Computed values

the Lu-Ru compound LuRu in Pm$\bar{3}$m, No. 221 (at the r2SCAN equilibrium geometry) was studied in DFT (r2SCAN), where its ρ₀λ product (constant mean free path approximation) equals 7.02 ×10⁻¹⁶ Ω m².

the La-Rh-In compound LaRhIn$_{5}$ in P4/mmm, No. 123 (at the r2SCAN equilibrium geometry) was studied in DFT (r2SCAN), where its a-axis ρ₀λ figure of merit in the constant-mean-free-path approximation equals 16.3 ×10⁻¹⁶ Ω m², its ρλ along the c axis at constant λ equals 24.2 ×10⁻¹⁶ Ω m² and its product of bulk resistivity and electron mean free path ρ$_{0λ}$ (constant λ, conductivity averaged over directions) equals 18.3 ×10⁻¹⁶ Ω m².

delta′-dititanium nitride in I4$_{1}$/amd, No. 141 (at the r2SCAN equilibrium geometry) was studied in LAK, where its a-axis ρ₀λ figure of merit in the constant-mean-free-path approximation equals 15.4 ×10⁻¹⁶ Ω m², its ρλ along the c axis at constant λ equals 24.2 ×10⁻¹⁶ Ω m² and its product of bulk resistivity and electron mean free path ρ$_{0λ}$ (constant λ, conductivity averaged over directions) equals 17.5 ×10⁻¹⁶ Ω m².

theta-Ni2Si in P63/mmc (r2SCAN structure) was studied in DFT (r2SCAN) (remark: the lattice has imaginary phonons at 295 K in one or more functionals), where its a-axis ρ₀λ figure of merit in the constant-mean-free-path approximation equals 7.53 ×10⁻¹⁶ Ω m², its ρλ along the c axis at constant λ equals 9.57 ×10⁻¹⁶ Ω m² and its product of bulk resistivity and electron mean free path ρ$_{0λ}$ (constant λ, conductivity averaged over directions) equals 8.11 ×10⁻¹⁶ Ω m².

Within TASK, ZrP (zirconium monophosphide) in Fm$\bar{3}$m, No. 225 (remark: not checked against measurements) is found to have a ρ₀λ product (constant mean free path approximation) of 9.41 ×10⁻¹⁶ Ω m².

the molybdenum ruthenium boride Mo$_{2}$RuB$_{2}$ in Pnnm, No. 58 (geometry optimized at the r²SCAN level, axis convention c < a < b) was studied in DFT (r2SCAN), where its a-axis ρ₀λ figure of merit in the constant-mean-free-path approximation equals 20.8 ×10⁻¹⁶ Ω m², its ρ₀λ product along b (constant mean free path approximation) equals 11.6 ×10⁻¹⁶ Ω m², its ρλ along the c axis at constant λ equals 8.95 ×10⁻¹⁶ Ω m² and its product of bulk resistivity and electron mean free path ρ$_{0λ}$ (constant λ, conductivity averaged over directions) equals 12.2 ×10⁻¹⁶ Ω m².

Heusler Au$_{2}$ScAl was studied in LAK (remark: not checked against measurements; the lattice has imaginary phonons at 295 K in one or more functionals), where its ρ₀λ product (constant mean free path approximation) equals 10.6 ×10⁻¹⁶ Ω m².

Within DFT (PBEsol), the niobium palladium arsenide Nb$_{5}$Pd$_{4}$As$_{4}$ in I4/m, No. 87 (at the r2SCAN equilibrium geometry) is found to have an a-axis ρ₀λ figure of merit in the constant-mean-free-path approximation of 27.7 ×10⁻¹⁶ Ω m², a ρλ along the c axis at constant λ of 21.3 ×10⁻¹⁶ Ω m² and a product of bulk resistivity and electron mean free path ρ$_{0λ}$ (constant λ, conductivity averaged over directions) of 25.2 ×10⁻¹⁶ Ω m².

HfAs$_{2}$ (hafnium diarsenide) in Pnma, No. 62 (r2SCAN-optimized geometry with lattice parameters b < a < c) was studied in DFT (PBEsol), where its a-axis ρ₀λ figure of merit in the constant-mean-free-path approximation equals 61.2 ×10⁻¹⁶ Ω m², its ρ₀λ product along b (constant mean free path approximation) equals 121 ×10⁻¹⁶ Ω m², its ρλ along the c axis at constant λ equals 161 ×10⁻¹⁶ Ω m² and its product of bulk resistivity and electron mean free path ρ$_{0λ}$ (constant λ, conductivity averaged over directions) equals 97.5 ×10⁻¹⁶ Ω m².

Nb$_{2}$CS$_{2}$ in R$\bar{3}$m, No. 166 (at the r2SCAN equilibrium geometry) was studied in LAK (remark: without dispersion, so weakly bound layers or chains may lie too far apart), where its a-axis ρ₀λ figure of merit in the constant-mean-free-path approximation equals 13.1 ×10⁻¹⁶ Ω m², its ρλ along the c axis at constant λ equals 183 ×10⁻¹⁶ Ω m² and its product of bulk resistivity and electron mean free path ρ$_{0λ}$ (constant λ, conductivity averaged over directions) equals 18.9 ×10⁻¹⁶ Ω m².

Sc4Ru7Ge6 in Im-3m (r2SCAN structure) was studied in hybrid DFT (HSE06), where its ρ₀λ product (constant mean free path approximation) equals 27.9 ×10⁻¹⁶ Ω m².

Within DFT (PBEsol), V in Im-3m (r2SCAN structure) is found to have a ρ₀λ product (constant mean free path approximation) of 3.45 ×10⁻¹⁶ Ω m².

the Ba-Bi compound Ba$_{2}$Bi$_{3}$ in Immm, No. 71 (relaxed using the r2SCAN functional, a the shortest axis and c the longest) was studied in r²SCAN+SOC (remark: without dispersion, so weakly bound layers or chains may lie too far apart), where its a-axis ρ₀λ figure of merit in the constant-mean-free-path approximation equals 46.1 ×10⁻¹⁶ Ω m², its ρ₀λ product along b (constant mean free path approximation) equals 13.6 ×10⁻¹⁶ Ω m², its ρλ along the c axis at constant λ equals 229 ×10⁻¹⁶ Ω m² and its product of bulk resistivity and electron mean free path ρ$_{0λ}$ (constant λ, conductivity averaged over directions) equals 30.2 ×10⁻¹⁶ Ω m².

the Li-Pd-In compound Li$_{2}$PdIn in F$\bar{4}$3m, No. 216 (at the r2SCAN equilibrium geometry) was studied in DFT (PBEsol), where its ρ₀λ product (constant mean free path approximation) equals 9.06 ×10⁻¹⁶ Ω m².

Within LAK, anti-post-perovskite V$_{3}$PN (remark: not checked against measurements) is found to have an a-axis ρ₀λ figure of merit in the constant-mean-free-path approximation of 10.0 ×10⁻¹⁶ Ω m², a ρ₀λ product along b (constant mean free path approximation) of 18.2 ×10⁻¹⁶ Ω m², a ρλ along the c axis at constant λ of 10.6 ×10⁻¹⁶ Ω m² and a (ρ₀λ)_avg, average over transport directions, constant mean free path of 12.0 ×10⁻¹⁶ Ω m².

Within LAK, monoclinic LaPt$_{2}$Ge$_{2}$ in P2$_{1}$/c, No. 14 (r2SCAN-optimized geometry with lattice parameters b < c < a) is found to have a product of bulk resistivity and electron mean free path ρ$_{0λ}$ (constant λ, conductivity averaged over directions) of 21.4 ×10⁻¹⁶ Ω m².

Within hybrid DFT (HSE06), the La-Hf-Bi compound La$_{3}$HfBi$_{5}$ in P6$_{3}$/mcm, No. 193 (at the r2SCAN equilibrium geometry) (remark: without dispersion, so weakly bound layers or chains may lie too far apart) is found to have an a-axis ρ₀λ figure of merit in the constant-mean-free-path approximation of 80.3 ×10⁻¹⁶ Ω m², a ρλ along the c axis at constant λ of 21.1 ×10⁻¹⁶ Ω m² and a product of bulk resistivity and electron mean free path ρ$_{0λ}$ (constant λ, conductivity averaged over directions) of 41.5 ×10⁻¹⁶ Ω m².

the Cu-Sn compound Cu$_{3}$Sn in P6$_{3}$/mmc, No. 194 was studied in hybrid DFT (HSE06) (remark: not checked against measurements), where its a-axis ρ₀λ figure of merit in the constant-mean-free-path approximation equals 10.1 ×10⁻¹⁶ Ω m², its ρλ along the c axis at constant λ equals 9.84 ×10⁻¹⁶ Ω m² and its (ρ₀λ)_avg, average over transport directions, constant mean free path equals 9.98 ×10⁻¹⁶ Ω m².

Within LAK, ZrCuSiP in P4/nmm, No. 129 (at the r2SCAN equilibrium geometry) is found to have an a-axis ρ₀λ figure of merit in the constant-mean-free-path approximation of 26.0 ×10⁻¹⁶ Ω m², a ρλ along the c axis at constant λ of 60.3 ×10⁻¹⁶ Ω m² and a product of bulk resistivity and electron mean free path ρ$_{0λ}$ (constant λ, conductivity averaged over directions) of 32.1 ×10⁻¹⁶ Ω m².

Within DFT (PBEsol), the Ca-Ag compound Ca$_{3}$Ag$_{8}$ in Im$\bar{3}$m, No. 229 (at the r2SCAN equilibrium geometry) is found to have a ρ₀λ product (constant mean free path approximation) of 21.4 ×10⁻¹⁶ Ω m².

Within r²SCAN+SOC, the Cu-Ti-Al compound Cu$_{2}$TiAl in Fm$\bar{3}$m, No. 225 (remark: not checked against measurements) is found to have a ρ₀λ product (constant mean free path approximation) of 11.5 ×10⁻¹⁶ Ω m².

the lutetium iridium boride LuIr$_{3}$B$_{2}$ in P6/mmm, No. 191 was studied in DFT (r2SCAN) (remark: not checked against measurements; the phonons aren't converged; the lattice has imaginary phonons at 295 K in one or more functionals), where its a-axis ρ₀λ figure of merit in the constant-mean-free-path approximation equals 25.1 ×10⁻¹⁶ Ω m², its ρλ along the c axis at constant λ equals 8.89 ×10⁻¹⁶ Ω m² and its (ρ₀λ)_avg, average over transport directions, constant mean free path equals 15.6 ×10⁻¹⁶ Ω m².

Within DFT (r2SCAN), the yttrium zinc germanide YZnGe in P6$_{3}$/mmc, No. 194 (at the r2SCAN equilibrium geometry) is found to have an a-axis ρ₀λ figure of merit in the constant-mean-free-path approximation of 34.0 ×10⁻¹⁶ Ω m², a ρλ along the c axis at constant λ of 56.3 ×10⁻¹⁶ Ω m² and a product of bulk resistivity and electron mean free path ρ$_{0λ}$ (constant λ, conductivity averaged over directions) of 39.2 ×10⁻¹⁶ Ω m².

Within hybrid DFT (HSE06), TaN in P-62m (r2SCAN structure) is found to have an a-axis ρ₀λ figure of merit in the constant-mean-free-path approximation of 36.5 ×10⁻¹⁶ Ω m², a ρλ along the c axis at constant λ of 43.2 ×10⁻¹⁶ Ω m² and a product of bulk resistivity and electron mean free path ρ$_{0λ}$ (constant λ, conductivity averaged over directions) of 38.5 ×10⁻¹⁶ Ω m².

Within DFT (r2SCAN), the Ca-Pt-Al compound CaPtAl in Pnma, No. 62 (r2SCAN-optimized geometry with lattice parameters b < a < c) is found to have an a-axis ρ₀λ figure of merit in the constant-mean-free-path approximation of 17.8 ×10⁻¹⁶ Ω m², a ρ₀λ product along b (constant mean free path approximation) of 10.1 ×10⁻¹⁶ Ω m², a ρλ along the c axis at constant λ of 34.5 ×10⁻¹⁶ Ω m² and a product of bulk resistivity and electron mean free path ρ$_{0λ}$ (constant λ, conductivity averaged over directions) of 16.3 ×10⁻¹⁶ Ω m².

YAg in Pm-3m (r2SCAN structure) was studied in r²SCAN+SOC, where its ρ₀λ product (constant mean free path approximation) equals 12.6 ×10⁻¹⁶ Ω m².

Within hybrid DFT (HSE06), the lithium carbide LiC$_{6}$ in P6/mmm, No. 191 (remark: not checked against measurements) is found to have an a-axis ρ₀λ figure of merit in the constant-mean-free-path approximation of 9.54 ×10⁻¹⁶ Ω m², a ρλ along the c axis at constant λ of 39.2 ×10⁻¹⁶ Ω m² and a (ρ₀λ)_avg, average over transport directions, constant mean free path of 12.8 ×10⁻¹⁶ Ω m².

Within LAK, the calcium platinum antimonide CaPtSb in Pnma, No. 62 (r2SCAN-optimized geometry with lattice parameters b < a < c) is found to have an a-axis ρ₀λ figure of merit in the constant-mean-free-path approximation of 27.6 ×10⁻¹⁶ Ω m², a ρ₀λ product along b (constant mean free path approximation) of 12.6 ×10⁻¹⁶ Ω m², a ρλ along the c axis at constant λ of 24.8 ×10⁻¹⁶ Ω m² and a product of bulk resistivity and electron mean free path ρ$_{0λ}$ (constant λ, conductivity averaged over directions) of 19.3 ×10⁻¹⁶ Ω m².

Fe3C-type Pt$_{3}$Si (geometry optimized at the r²SCAN level, axis convention c < a < b) was studied in hybrid DFT (HSE06), where its a-axis ρ₀λ figure of merit in the constant-mean-free-path approximation equals 36.2 ×10⁻¹⁶ Ω m², its ρ₀λ product along b (constant mean free path approximation) equals 24.8 ×10⁻¹⁶ Ω m², its ρλ along the c axis at constant λ equals 31.5 ×10⁻¹⁶ Ω m² and its product of bulk resistivity and electron mean free path ρ$_{0λ}$ (constant λ, conductivity averaged over directions) equals 30.1 ×10⁻¹⁶ Ω m².

Within LAK, MgAg2In in Fm-3m (remark: not checked against measurements; the lattice has imaginary phonons at 295 K in one or more functionals) is found to have a ρ₀λ product (constant mean free path approximation) of 12.3 ×10⁻¹⁶ Ω m².

Within LAK, the calcium osmium boride Ca$_{2}$Os$_{3}$B$_{5}$ in C2, No. 5 (r2SCAN-optimized geometry with lattice parameters b < c < a) is found to have a product of bulk resistivity and electron mean free path ρ$_{0λ}$ (constant λ, conductivity averaged over directions) of 25.4 ×10⁻¹⁶ Ω m².

Within DFT (r2SCAN), hexagonal Laves phase HfAl$_{2}$ (at the r2SCAN equilibrium geometry) is found to have an a-axis ρ₀λ figure of merit in the constant-mean-free-path approximation of 39.4 ×10⁻¹⁶ Ω m², a ρλ along the c axis at constant λ of 39.8 ×10⁻¹⁶ Ω m² and a product of bulk resistivity and electron mean free path ρ$_{0λ}$ (constant λ, conductivity averaged over directions) of 39.5 ×10⁻¹⁶ Ω m².